First-principles data

At the r²SCAN+rVV10 level, Bi_6 on bare Si(100)-p(2×2) with tilted (buckled) dimers (lowest flat-lying form) shows a shortest Bi-Bi bond length in the cluster of 3.04 angstrom, a shortest bond length to surface Si of 2.69 angstrom, a Σq_Bader over the cluster atoms of 0.17 e, a m$_s$ of the cluster (Hirshfeld, net) of 0.0 μB and an adhesion energy of the cluster to the support, without cluster relaxation energy (positive = attractive) of 11.64 eV.

According to r²SCAN+rVV10, an adsorbed Bi 4-mer on clean rutile-type TiO$_2$(110) (lowest flat-lying form) (remark: depends on the slab's thickness) has a shortest Bi-Bi bond length in the cluster of 2.99 angstrom, a shortest bond length to surface O of 2.18 angstrom, a Σq_Bader over the cluster atoms of 0.78 e, a m$_s$ of the cluster (Hirshfeld, net) of 0.0 μB and an adhesion energy of the cluster to the support, without cluster relaxation energy (positive = attractive) of 2.09 eV.

According to r²SCAN+rVV10, a 6-atom Bi cluster on monolayer 1T-SnS2 (lowest heaped or upright form) has a shortest Bi-Bi bond length in the cluster of 2.93 angstrom, a shortest bond length to surface S of 2.78 angstrom, a Σq_Bader over the cluster atoms of 1.05 e, a m$_s$ of the cluster (Hirshfeld, net) of 0.0 μB and an adhesion energy of the cluster to the support, without cluster relaxation energy (positive = attractive) of 1.93 eV.

At the r²SCAN+rVV10 level, Bi cluster with 2 atoms on Ir(111) (lowest flat-lying form) shows a shortest Bi-Bi bond length in the cluster of 3.57 angstrom, a shortest bond length to surface Ir of 2.68 angstrom, a Σq_Bader over the cluster atoms of 1.08 e, a m$_s$ of the cluster (Hirshfeld, net) of 0.0 μB and an adhesion energy of the cluster to the support, without cluster relaxation energy (positive = attractive) of 7.72 eV.